First-principles data

## YB2C2 in Pmmm
r2SCAN results
volumetric mass density: 4.32 g cm⁻³
formation energy with respect to competing phases: 157 meV atom⁻¹
D(EF): 0.15 per eV per atom